{"compound": "wurtzite gallium mononitride", "system": "Nᵢ, total magnetic moment 1 μB for q = 0 and 0 μB for q = -1", "method": "HSE06", "remark": "such energies were too low in their lab check", "vertical photoionization energy (electron release from charge -1) [eV]": 1.34, "vertical emission energy if radiative (hole capture at charge -1) [eV]": 1.87}
{"compound": "gas-phase reaction SiH3Br → SiH2 + HBr", "method": "ωB97M-V//PBE0-D3(BJ)", "remark": "not checked against measurements", "reaction enthalpy at 298 K [kJ/mol]": 306.2}
{"compound": "solid Zr(C11H19NSi)Cl2 (C11H19NSi has SMILES CC(C)(C)[N-][Si](C)(C)c1ccc[cH-]1)", "system": "P1̄ molecular crystal, 2 f.u. per primitive unit cell, hypothetical packing using the Ti analogue as template, disorder reduced to one ordered configuration", "method": "rev-vdW-DF2", "mean Zr-Cl bond length [Å]": 2.417, "mean Zr-N bond length [Å]": 2.060, "mean Zr-C bond length [Å]": 2.493, "shortest intermolecular Cl-H contact [Å]": 2.71, "shortest intermolecular C-C contact [Å]": 3.33, "shortest intermolecular H-H contact [Å]": 2.21}
{"compound": "(0001) face of beta-Si₃N₄ bearing 6.0 NH₂ and 6.0 NH species per square nanometre", "system": "C atom (in C9H24HfN3; bonded to 3 H and N; C-N 1.46 Å; one of 2 alike) of the adsorbed product of the step N-H* + Hf(NEtMe)4 → N-Hf(NEtMe)3* + HNEtMe, θ = 0.67 nm⁻²", "method": "r2SCAN on r2SCAN+rVV10 geometries", "remark": "the product may have lower forms", "Bader charge of C (ground state) [e]": 0.34, "Bader charge of C (with the core hole, counting its charge) [e]": -0.78, "adsorbate's gain of Bader electrons with the core hole (which overstates the charge transfer)": 0.12}
{"compound": "α-quartz SiO2", "space_group": "P3221", "system": "Ge on Si's site next to interstitial O, charge -1, spin 1/2, about C1 symmetry, nucleus: O with 1 Si at 1.70 Å and 1 Ge at 1.91 Å, part of the defect and with the most spin", "method": "r2SCAN on HSE06 geometries", "remark": "in a test radical the isotropic part was over 25% off the all-electron value", "isotropic ¹⁷O hyperfine coupling a [MHz]": -46.7, "axial ¹⁷O hyperfine coupling b (A∥ = a + 2b) [MHz]": -90.1}
{"compound": "Cu in place of one Ni atom 3.4 Å below the ferromagnetic Ni(100) surface", "method": "rev-vdW-DF2", "height of Cu above the clean surface's top atoms [Å]": -3.43, "displacement of Cu from the lattice site [Å]": 0.02, "distance from Cu to the nearest Ni [Å]": 2.48, "Bader charge of Cu [e]": 0.04, "change in the slab's magnetic moment [μB]": -0.9, "largest displacement of a host atom [Å]": 0.04}
{"compound": "TiSi₂ (titanium disilicide)", "space_group": "Cmcm", "system": "[100](001) slip, interplanar spacing 1.78 Å at the slip plane, lattice parameters a < c < b", "method": "r²SCAN", "slip vector length [Å]": 3.527}
{"compound": "bare Pt(111)", "system": "reaction MoO2Cl2 → MoO2Cl* + Cl* at a full inhibitor layer of aniline (bound by aniline → aniline*; 1.8 per nm²), less one molecule per cell,, 1.67 nm² cell, gas at 10 Pa", "method": "transition-state theory on optB88-vdW//r2SCAN+rVV10", "remark": "not checked against measurements; the product can fall back, so it assumes a further step that takes 1 s; with estimated vibrations", "log10 of the net rate per site in s⁻¹, ignoring competing reactions (250 °C)": 2.7, "log10 of the net rate per site in s⁻¹, ignoring competing reactions (400 °C)": 1.4, "log10 of the net rate per site in s⁻¹, ignoring competing reactions (550 °C)": -1.1}
{"compound": "Si(110) slab with a single H atom adsorbed on every top-layer atom", "system": "band of the Si-H stretch of SiH bonded to three Si (the lower in wavenumber of 2 such; one mode per cell) at the reacting site after the step Si-H* + SiMe3(NMe2) → Si-SiMe3* + HNMe2, computational cell 1.3 nm² in area", "method": "rev-vdW-DF2", "remark": "not checked against measurements; the product may have lower forms", "infrared intensity (per cell, field normal to the surface) [km/mol]": 5.3}
{"compound": "aqueous-phase complexation of [ScF₄(H₂O)₂]⁻ with F⁻ yielding [ScF₅(H₂O)]²⁻ and H₂O", "method": "LC-ωPBE-D3(BJ)/SMD//B3LYP-D4 with no outer waters", "remark": "the same calculation in ωB97M-V/SMD missed its lab check; the method's mean absolute error on like measurements is 8.8 log units", "log10 of the binding constant at 25 °C": 9.9}
{"compound": "Cp adsorbed on Mo(321)", "method": "r2SCAN+rVV10//rev-vdW-DF2", "remark": "the same calculation in rev-vdW-DF2 missed its lab check", "formation energy (against CH4(g) and H2(g)) [eV]": 3.54}
{"compound": "amorphous In-Zn oxide (In:Zn = 1:1)", "system": "defect-free", "method": "r2SCAN with semicore states", "remark": "such values missed their lab check; a learned potential made the glass", "mean size of the quadrupole coupling C_Q of ⁶⁷Zn (highest of 4 quenched samples) [MHz]": 23.0, "scatter (1σ) of the mean size of the quadrupole coupling C_Q of ⁶⁷Zn (over 4 quenched samples) [MHz]": 1.6}
{"compound": "gaseous Al(CH3)BrCl", "system": "10 Pa diluted in 100 Pa N₂", "method": "unimolecular rate theory on r2SCAN-D4//PBE0-D3(BJ)", "remark": "the same calculation in ωB97M-V missed its lab check on main-group rates", "log10 of an upper bound on the total one-step unimolecular decomposition rate in s⁻¹ (100 °C)": -26.9, "log10 of an upper bound on the total one-step unimolecular decomposition rate in s⁻¹ (200 °C)": -17.6, "log10 of an upper bound on the total one-step unimolecular decomposition rate in s⁻¹ (300 °C)": -11.8, "log10 of an upper bound on the total one-step unimolecular decomposition rate in s⁻¹ (400 °C)": -7.8, "temperature at which an upper bound on the total one-step unimolecular decomposition rate reaches 0.01 s⁻¹ [°C]": 655}
{"compound": "Ag", "space_group": "Fm-3m", "system": "free-standing 1.74 nm thick (110) film, 12 atomic layers, 300 K, current along [1-10]", "method": "r²SCAN", "remark": "not checked against measurements", "ballistic conductance per width [G₀/nm]": 20.7, "ballistic conductance per cross-sectional area [×10¹⁵ S/m²]": 0.920, "ratio to the bulk's ballistic conductance per area": 1.01, "ratio to the bulk's conductivity (at the same constant relaxation time)": 0.968}
{"compound": "gaseous FeF2", "system": "name: iron difluoride", "method": "ωB97M-V//ωB97X-D3(BJ)", "remark": "not checked against measurements", "vertical ionization energy [eV]": 11.14, "adiabatic ionization energy [eV]": 10.96, "vertical electron affinity [eV]": 1.45, "adiabatic electron affinity [eV]": 1.50, "anion vertical detachment energy [eV]": 1.57}
{"compound": "As dangling bond (backed by two Ga and one As) near the interface of Al2O3 on As-terminated GaAs(001)", "system": "in GaAs, 1.2 Å from the lower As-terminated GaAs(001)/Al₂O₃ interface (no. 2)", "method": "HSE06", "remark": "one site in one model; shallow levels aren't counted", "stable charge across the gap of GaAs [e]": -1}